DFT results

PET-OMat-S (machine-learned potential) gives cubic CsSnBr3 (Pm-3m) a volume per atom of 41.1 Å³ per atom.
TPSS gives tetragonal TiSnSr2O6 (P4/mmm) a ΔHf of -2.76 eV per atom.